Simulation summary

bare Cu(100), ordered monolayer of the thiol C11H25NS (R-SH → RS* + ½ H2, R = 11-aminoundecyl); BEEF-vdW on rev-vdW-DF2 geometries (remark: this kind of calculation missed its lab check; without the metal adatoms that real thiolates bind); most stable coverage by energy per molecule (among 3.94, 4.51 and 5.26): 4.51 molecules/nm²
unmodified titanium (0001), ordered monolayer of the phosphonic acid C8H19O3P (R-PO(OH)2 → RPO3H* + ½ H2, R = octyl); optB88-vdW on rev-vdW-DF2 geometries (remark: this kind of calculation missed its lab check; r2SCAN+rVV10's magnetism here may be an artefact; at one density or more, without spin, though the layer may be magnetic; at one density or more, a packing with broken molecules is lower, so the layer may not last; at one density or more, a packing that reacted further is lower, so the layer may not last); most stable coverage by energy per molecule (among 3.37, 3.85 and 4.49): 4.49 molecules/nm²
unmodified nickel (111), ordered monolayer of the alkyne C20H38 (R-C≡CH → RCC* + ½ H2, R = octadecyl); r2SCAN+rVV10 on rev-vdW-DF2 geometries (remark: this kind of calculation missed its lab check); most stable coverage by energy per molecule (among 3.85, 4.81 and 5.5): 5.50 molecules/nm²
unmodified platinum (111), ordered monolayer of the sulfonic acid C6H6O3S (R-SO3H → RSO3* + ½ H2, R = phenyl); BEEF-vdW on rev-vdW-DF2 geometries (remark: this kind of calculation missed its lab check; at one density or more, includes a rearrangement of the surface); most stable coverage by energy per molecule (among 3.75, 4.28 and 5): 3.75 molecules/nm²
bare NiAl(110), ordered monolayer of the thiol C11H24OS (R-SH → RS* + ½ H2, R = 11-hydroxyundecyl); BEEF-vdW on rev-vdW-DF2 geometries (remark: this kind of calculation missed its lab check); most favorable packing density by energy per molecule (3.46 or 4.33): 3.46 molecules/nm²
bare (-111)-oriented monoclinic ZrO2 surface, ordered monolayer of the alcohol C4H10O (R-OH → RO* + H*, R = butyl, H* on a surface anion); BEEF-vdW on rev-vdW-DF2 geometries (remark: this kind of calculation missed its lab check; at one density or more, protons moved, so the layer isn't quite the equation's product); most favorable packing density by energy per molecule (2.25 or 4.51): 2.25 molecules/nm²
Al2O3(0001) (α phase, clean surface), ordered monolayer of the thiol C7H8S (R-SH → RS* + H*, R = benzyl, H* on a surface anion); optB88-vdW on rev-vdW-DF2 geometries (remark: this kind of calculation missed its lab check); most stable coverage by energy per molecule (among 2.56, 3.41 and 5.11): 2.56 molecules/nm²
adsorbate-free rutile-type GeO2(110), ordered monolayer of the sulfonic acid C10H5F17O3S (R-SO3H → RSO3* + H*, R = 1H,1H,2H,2H-perfluorodecyl, H* on a surface anion); BEEF-vdW on rev-vdW-DF2 geometries (remark: this kind of calculation missed its lab check; sensitive to the slab's thickness); most stable coverage by energy per molecule (among 2.24, 2.8 and 3.74): 2.80 molecules/nm²
silanol-terminated alpha-quartz SiO2(0001) (9.7 OH nm⁻², all geminal), ordered monolayer of the aminosilane C10H16F9NSi (O-H* + R-SiMe2(NMe2) → O-SiMe2R* + HNMe2, R = 1H,1H,2H,2H-perfluorohexyl); rev-vdW-DF2 (remark: this kind of calculation missed its lab check); most stable coverage by energy per molecule (among 1.95, 2.44 and 3.25): 1.95 molecules/nm²
unmodified rhodium (111), ordered monolayer of the phosphonic acid C11H25O3P (R-PO(OH)2 → RPO3H* + ½ H2, R = undecyl); r2SCAN+rVV10 on rev-vdW-DF2 geometries (remark: this kind of calculation missed its lab check); most stable coverage by energy per molecule (among 3.22, 4.02 and 4.6): 4.60 molecules/nm²
unmodified silver (111), ordered monolayer of the phosphonic acid C8H19O3P (R-PO(OH)2 → RPO3* + H2, R = octyl); r2SCAN+rVV10 on rev-vdW-DF2 geometries (remark: this kind of calculation missed its lab check); most stable coverage by energy per molecule (among 3.47, 3.97 and 4.63): 3.47 molecules/nm²
pristine ZrN(100), ordered monolayer of the amine C18H39N (R-NH2 → RNH2*, R = octadecyl); rev-vdW-DF2 (remark: this kind of calculation missed its lab check); most stable coverage by energy per molecule (among 3.18, 3.82 and 4.77): 3.82 molecules/nm²
unmodified palladium (111), ordered monolayer of the amine C18H39N (R-NH2 → RNH2*, R = octadecyl); BEEF-vdW on rev-vdW-DF2 geometries (remark: this kind of calculation missed its lab check; r2SCAN+rVV10's magnetism here may be an artefact); most stable coverage by energy per molecule (among 3.81, 4.36 and 5.09): 3.81 molecules/nm²
unmodified tantalum (110), ordered monolayer of the amine C18H39N (R-NH2 → RNH2*, R = octadecyl); rev-vdW-DF2 (remark: this kind of calculation missed its lab check); most stable coverage by energy per molecule (among 3.72, 4.35 and 5.21): 3.72 molecules/nm²
bare Co(0001), ordered monolayer of the thiol C12H10S (R-SH → RS* + ½ H2, R = biphenyl-4-yl); optB88-vdW on rev-vdW-DF2 geometries (remark: this kind of calculation missed its lab check); most stable coverage by energy per molecule (among 3.17, 3.81 and 4.76): 3.17 molecules/nm²
bare CoSi2(111), ending in a Si-Co-Si trilayer, ordered monolayer of the thiol C4H10S (R-SH → RS* + ½ H2, R = butyl); optB88-vdW on rev-vdW-DF2 geometries (remark: this kind of calculation missed its lab check); most stable coverage by energy per molecule (among 3.28, 4.1 and 5.47): 3.28 molecules/nm²
bare tetragonal SrTiO3(001), SrO-ended, ordered monolayer of the amine C18H39N (R-NH2 → RNH2*, R = octadecyl); optB88-vdW on rev-vdW-DF2 geometries (remark: this kind of calculation missed its lab check); most favorable packing density by energy per molecule (3.3 or 4.95): 4.95 molecules/nm²
pristine RuAl(110), ordered monolayer of the sulfonic acid C12H26O3S (R-SO3H → RSO3* + ½ H2, R = dodecyl); rev-vdW-DF2 (remark: this kind of calculation missed its lab check; r2SCAN+rVV10's magnetism here may be an artefact); most favorable packing density by energy per molecule (3.19 or 3.99): 3.19 molecules/nm²
unmodified iridium (111), ordered monolayer of the phosphonic acid C6H7O3P (R-PO(OH)2 → RPO3H* + ½ H2, R = phenyl); optB88-vdW on rev-vdW-DF2 geometries (remark: this kind of calculation missed its lab check); most stable coverage by energy per molecule (among 3.93, 4.49 and 5.24): 3.93 molecules/nm²
H–Si(111) (one H on each surface Si), ordered monolayer of the alkene C8H3F5 (Si-H* + R-CH=CH2 → Si-CH2CH2R*, R = pentafluorophenyl); r2SCAN+rVV10 on rev-vdW-DF2 geometries (remark: this kind of calculation missed its lab check); most stable coverage by energy per molecule (among 2.61, 3.13 and 3.91): 3.91 molecules/nm²
pristine AlN(10-10), ordered monolayer of the phosphonic acid C11H23O3P (R-PO(OH)2 → RPO3H* + H*, R = undec-10-enyl, H* on a surface anion); r2SCAN+rVV10 on rev-vdW-DF2 geometries (remark: this kind of calculation missed its lab check; at one density or more, protons moved, so the layer isn't quite the equation's product; at one density or more, the molecules pull a cation off the surface, and may etch it); most stable coverage by energy per molecule (among 2.59, 3.24 and 4.32): 3.24 molecules/nm²
adsorbate-free rutile-type TiO2(110), ordered monolayer of the sulfonic acid C18H38O3S (R-SO3H → RSO3* + H*, R = octadecyl, H* on a surface anion); optB88-vdW on rev-vdW-DF2 geometries (remark: this kind of calculation missed its lab check; sensitive to the slab's thickness; at one density or more, not every molecule is bonded to the surface; at one density or more, protons moved, so the layer isn't quite the equation's product); most stable coverage by energy per molecule (among 2.61, 3.49 and 5.23): 2.61 molecules/nm²
bare monoclinic HfO2(001), ordered monolayer of the phosphonic acid C6H6F9O3P (R-PO(OH)2 → RPO3H* + H*, R = 1H,1H,2H,2H-perfluorohexyl, H* on a surface anion); r2SCAN+rVV10 on rev-vdW-DF2 geometries (remark: this kind of calculation missed its lab check; at one density or more, protons moved, so the layer isn't quite the equation's product; at one density or more, includes a rearrangement of the surface); most stable coverage by energy per molecule (among 1.9, 2.53 and 3.79): 1.90 molecules/nm²
bare Au(111), ordered monolayer of the carboxylic acid C7H6O2 (R-COOH → RCOO* + ½ H2, R = phenyl); rev-vdW-DF2 (remark: this kind of calculation missed its lab check; without the herringbone reconstruction); most stable coverage by energy per molecule (among 3.43, 3.92 and 4.58): 4.58 molecules/nm²
hydroxylated rutile SnO2(110), with 4.7 terminal OH and 4.7 bridging OH per nm², ordered monolayer of the aminosilane C8H21NSi (O-H* + R-SiMe2(NMe2) → O-SiMe2R* + HNMe2, R = butyl); optB88-vdW on rev-vdW-DF2 geometries (remark: this kind of calculation missed its lab check; sensitive to the slab's thickness); most favorable packing density by energy per molecule (2.33 or 3.11): 2.33 molecules/nm²
4H-SiC (0001) bearing a single OH on each uppermost Si atom, ordered monolayer of the aminosilane C12H29NSi (O-H* + R-SiMe2(NMe2) → O-SiMe2R* + HNMe2, R = octyl); BEEF-vdW on rev-vdW-DF2 geometries (remark: this kind of calculation missed its lab check; on the hexagonally stacked one of this polytype's two terraces); most stable coverage by energy per molecule (among 2.04, 2.44 and 3.05): 2.04 molecules/nm²
bare β-Ga2O3(010), ordered monolayer of the thiol C8H18S (R-SH → RS* + H*, R = octyl, H* on a surface anion); r2SCAN+rVV10 on rev-vdW-DF2 geometries (remark: this kind of calculation missed its lab check); most stable coverage by energy per molecule (among 1.46, 2.91 and 4.37): 1.46 molecules/nm²
unmodified rhenium (0001), ordered monolayer of the carboxylic acid C7H6O2 (R-COOH → RCOO* + ½ H2, R = phenyl); BEEF-vdW on rev-vdW-DF2 geometries (remark: this kind of calculation missed its lab check; at one density or more, a ring has leant over, and binds through its carbons); most stable coverage by energy per molecule (among 3.81, 4.36 and 5.08): 5.08 molecules/nm²
bare RuO2(110), ordered monolayer of the alcohol C4H10O (R-OH → RO* + H*, R = butyl, H* on a surface anion); r2SCAN+rVV10 on rev-vdW-DF2 geometries (remark: this kind of calculation missed its lab check; r2SCAN+rVV10's magnetism here may be an artefact; at one density or more, protons moved, so the layer isn't quite the equation's product; at one density or more, without spin, though the layer may be magnetic); most stable coverage by energy per molecule (among 2.55, 3.4 and 5.1): 2.55 molecules/nm²
unmodified aluminum (111), ordered monolayer of the phosphonic acid C6H7O3P (R-PO(OH)2 → RPO3* + H2, R = phenyl); r2SCAN+rVV10 on rev-vdW-DF2 geometries (remark: this kind of calculation missed its lab check; at one density or more, the molecules pull a cation off the surface, and may etch it); most stable coverage by energy per molecule (among 3.63, 4.15 and 4.84): 4.84 molecules/nm²
bare θ-TaN(0001), Ta termination, ordered monolayer of the carboxylic acid C13H26O2 (R-COOH → RCOO* + ½ H2, R = dodecyl); BEEF-vdW on rev-vdW-DF2 geometries (remark: this kind of calculation missed its lab check; at one density or more, a carboxylate has bent over, and binds through its carbon too); most stable coverage by energy per molecule (among 3.84, 4.48 and 5.38): 3.84 molecules/nm²